Computed values

Calculations on the reaction MoO2Cl2 → MoO2Cl* + Cl* at a full inhibitor layer of pyridine (bound by pyridine → C5H4N* + ½ H2; 4.5 per nm²) on bare TiN(100) (1.78 nm² cell, gas at 10 Pa) with transition-state theory on r2SCAN+rVV10 (remark: not checked against measurements; from a constrained structure, not a true saddle; the top may be a constrained point on the way into the layer; with estimated vibrations) yield a log10(k_rev/s⁻¹) at 400 °C of 3.0.

With transition-state theory on rev-vdW-DF2//r2SCAN+rVV10, we obtain for the reaction Hf(NMe2)4 → C8H23HfN4* + H* (by C-H scission; Hf(NMe2)4 = tetrakis(dimethylamido)hafnium) at a full inhibitor layer of (dimethylamino)trimethylsilane (bound by SiMe3(NMe2) → SiC5H14N* + ½ H2; 2.2 per nm²) on clean Ru(10-10) (0.92 nm² cell, gas at 10 Pa) (remark: not checked against measurements; its electronic state is in doubt; r2SCAN+rVV10's magnetism here may be an artefact; with estimated vibrations) a log10(k_rev/s⁻¹) at 250 °C of 9.7 and a log10 of the reactive sticking coefficient at 250 °C of -9.7.

With transition-state theory on HSE06-D3(BJ)//r2SCAN+rVV10, we obtain for the reaction Ru(tmm)(CO)3 → RuC7H6O3* (in which the surface's O-H bond parts; Ru(tmm)(CO)3 = tricarbonyl(trimethylenemethane)ruthenium) at a full inhibitor layer of (dimethylamino)trimethylsilane (bound by SiMe3(NMe2) + H* → SiC3H9* + C2H7N; 3.1 per nm²) on OH-terminated monoclinic HfO2(-111) (2.3 terminal and 2.3 bridging OH nm⁻²) (1.31 nm² cell, gas at 10 Pa) (remark: not checked against measurements; a higher saddle may lie on the way; other bonds change too; with estimated vibrations) a log10(k_rev/s⁻¹) at 250 °C of 9.9.

With transition-state theory on rev-vdW-DF2//r2SCAN+rVV10, we obtain for the reaction C5H9O2* → C5H9O* + O* at a full inhibitor layer of pivalic acid (bound by tBuCOOH → C5H9O2* + ½ H2; 3.4 per nm²) on clean Cu(111) (1.48 nm² cell) (remark: r2SCAN+rVV10 missed its lab check on layers' densities and losses; other bonds change too; the products may lie far above their lowest places; with estimated vibrations) a log10(k_rev/s⁻¹) at 250 °C of 11.2.

With transition-state theory on r2SCAN+rVV10, we obtain for the reaction MoF6 → MoF5* + F* at a full inhibitor layer of ethanol (bound by EtOH → C2H5O* + ½ H2; 6.7 per nm²) on bare W(110) (1.48 nm² cell, gas at 10 Pa) (remark: not checked against measurements; from a constrained structure, not a true saddle; the rate leaves out the wait in a deeper state, so may be far too fast; the top may be a constrained point on the way into the layer; with estimated vibrations) a log10(k_rev/s⁻¹) at 400 °C of -1.4 and a log10 of the reactive sticking coefficient at 400 °C of 0.0.